Relaxed structures from a DFT study of these cases:
- the reaction Zr(PEt3)* + PEt3(g) → Zr(PEt3)2* at a top Zr atom (originally bonded to 6 F; already out on the surface, 6.4 Å from its lattice site) on fluorinated monoclinic ZrO2(-111), with 18.0 F per nm²
- the reaction Zr(PEt3)2* + 4 F* → Zr vacancy + ZrF4(PEt3)2(g) at a top Zr atom (originally bonded to 6 F; already out on the surface, 6.4 Å from its lattice site) on fluorinated monoclinic ZrO2(-111), with 18.0 F per nm²
- the reaction Zr* + 4 F* → Zr vacancy + ZrF4(g) at a top Zr atom (originally bonded to 6 F; already out on the surface, 6.4 Å from its lattice site) on fluorinated monoclinic ZrO2(-111), with 18.0 F per nm²
- the reaction Zr* + 4 F* + 2 PEt3(g) → Zr vacancy + ZrF4(PEt3)2(g) at a top Zr atom (originally bonded to 6 F; already out on the surface, 6.4 Å from its lattice site) on fluorinated monoclinic ZrO2(-111), with 18.0 F per nm²
- a top Zr atom (originally bonded to 6 F; already out on the surface, 6.4 Å from its lattice site) carrying 1 PEt3 on fluorinated monoclinic ZrO2(-111), with 18.0 F per nm²
- a top Zr atom (originally bonded to 6 F; already out on the surface, 6.4 Å from its lattice site) carrying 2 PEt3 on fluorinated monoclinic ZrO2(-111), with 18.0 F per nm²

They can include metastable forms and reference structures, such as a clean host or a free molecule. Learned potentials proposed many of the starting structures, and made any amorphous part.

A slab (C12F48H30O48P2Zr36), relaxed in r2SCAN+rVV10 with the first 48 atoms held:
176
Lattice="11.9703 0 0 -4.9808 11.1149 0 0 0 30" pbc="T T F"
F 9.416 1.998 6.005
F 3.769 5.708 6.004
F -1.879 9.416 6
F 6.556 1.361 6.582
F 0.907 5.067 6.582
F 7.224 8.771 6.582
F 2.499 2.951 6.812
F 8.819 6.657 6.812
F 3.168 10.36 6.813
F -0.054 2.424 6.918
F 6.268 6.127 6.92
F 0.618 9.832 6.919
F 1.662 0.015 7.116
F 7.983 3.722 7.116
F 2.332 7.427 7.116
F 10.669 0.321 7.457
F 5.018 4.027 7.457
F -0.633 7.733 7.457
Zr 9.733 2.516 7.792
Zr 4.082 6.221 7.793
Zr -1.568 9.925 7.79
O 4.276 0.652 7.855
O -1.375 4.358 7.854
O 4.945 8.062 7.856
Zr 6.382 0.217 8.083
Zr 0.73 3.923 8.081
Zr 7.05 7.628 8.082
Zr 3.832 2.529 8.253
Zr -1.818 6.235 8.253
Zr 4.502 9.94 8.254
F 8.421 0.907 8.529
F 2.77 4.612 8.528
F -2.88 8.319 8.529
Zr 0.496 0.382 8.725
Zr 6.815 4.087 8.724
Zr 1.165 7.793 8.724
F 1.828 2.098 8.913
F 8.149 5.802 8.914
F 2.499 9.507 8.915
O 5.924 2.207 8.965
O 0.273 5.912 8.964
O 6.593 9.617 8.966
O -0.662 2.122 9.224
O 5.658 5.827 9.225
O 0.008 9.533 9.225
O 8.57 3.279 9.473
O 2.92 6.984 9.473
O -2.73 10.69 9.473
O 3.826 2.97 10.216
O -1.8 6.642 10.203
O 4.532 10.405 10.192
O 6.642 0.245 10.511
O 1.009 3.913 10.54
O 7.344 7.65 10.513
O 0.228 0.297 10.83
O 6.549 4.012 10.834
O 0.894 7.71 10.84
Zr 5.512 2.051 11.147
Zr -0.058 5.716 11.143
Zr 6.218 9.419 11.118
O 4.92 7.872 11.228
O 4.238 0.458 11.306
Zr -0.264 2.354 11.293
Zr 6.031 6.069 11.322
Zr 0.383 9.781 11.34
O -1.377 4.15 11.368
Zr 8.62 3.565 11.545
Zr 2.955 7.232 11.537
Zr -2.688 10.971 11.532
O 9.737 1.741 11.613
O 4.088 5.436 11.583
O -1.581 9.143 11.57
Zr 8.42 0.176 11.726
Zr -2.86 7.562 11.747
Zr 2.796 3.864 11.869
O 2.442 9.351 12.02
O 1.761 1.89 12.12
O 8.086 5.617 12.062
O 7.3 1.976 12.312
O 1.7 5.672 12.31
O -3.985 9.372 12.354
O 4.494 2.906 12.739
O -1.149 6.638 12.677
O 5.154 10.309 12.678
F -0.27 2.52 13.397
O 6.022 6.405 13.398
O 0.46 10.097 13.428
O 3.458 7.638 13.578
O 8.794 3.715 13.682
O -2.297 11.017 13.661
O 8.13 0.087 13.93
O -3.231 7.417 13.905
O 2.37 3.701 14.044
F 0.903 7.512 14.104
Zr 2.218 9.251 14.124
Zr 7.735 5.458 14.162
O 0.209 0.054 14.301
Zr 1.476 1.687 14.29
F -0.014 5.049 14.349
Zr 7.752 2.167 14.506
O 6.472 3.845 14.511
F 6.276 8.8 14.51
Zr -3.522 9.435 14.529
Zr 5.268 10.819 14.615
F 5.714 1.345 14.697
Zr -1.18 6.9 14.651
Zr 4.522 3.411 14.816
O 4.012 5.352 15.043
Zr 4.865 7.155 15.004
F 9.805 1.617 15.072
Zr 1.853 5.559 15.073
O -1.48 8.858 15.057
Zr -0.669 10.752 15.167
F 3.363 1.68 15.278
F 3.979 9.335 15.389
F 9.423 5.604 15.511
F 6.68 6.208 15.797
F 1.185 9.76 15.8
F 0.687 2.283 15.931
F 2.741 7.265 15.932
F -2.815 10.788 16.004
F 0.141 6.565 16.201
F 7.66 2.197 16.419
F 7.916 8.609 16.388
F 5.942 10.45 16.6
F 4.829 3.209 16.707
F 1.91 4.601 16.69
F 5.28 7.901 16.911
F 4.547 0.077 17.005
H 11.045 1.98 17.585
H 7.854 5.002 17.562
H 1.893 1.287 17.734
H 5.103 5.349 17.825
H -2.445 6.883 17.96
Zr 6.695 9.067 18.102
H -1.72 5.291 18.208
H 9.177 0.429 18.349
H 8.732 2.117 18.514
C 10.862 1.78 18.644
C 8.118 5.338 18.567
C -2.472 5.988 18.583
C 1.736 1.35 18.81
C 9.417 1.352 18.879
C 5.235 5.473 18.902
H 1.608 2.414 19.042
F -3.588 8.934 19.039
H 5.932 3.429 19.142
P 6.766 6.445 19.127
P 0.131 0.53 19.154
H 3.847 1.229 19.192
H -0.878 2.708 19.181
H 8.1 4.45 19.207
H 4.413 6.114 19.239
H 4.217 3.649 19.412
F 5.255 9.193 19.374
H -1.958 10.807 19.381
C 2.931 0.764 19.555
C 5.195 4.105 19.575
H -2.18 6.293 19.589
H 9.205 1.183 19.937
H 2.86 0.939 20.63
H 5.365 4.169 20.652
C 7.033 6.522 20.944
C -0.017 0.537 20.989
H 7.869 7.209 21.1
H 10.884 0.601 21.206
H 0.437 1.468 21.344
H 7.366 5.534 21.28
H 5.409 7.917 21.357
H 7.032 9.532 21.422
H -3.355 10.292 21.467
H 5.005 6.236 21.678
C 5.806 6.975 21.733
C -4.407 10.44 21.705
H 6.062 7.109 22.786
H -4.501 10.558 22.786
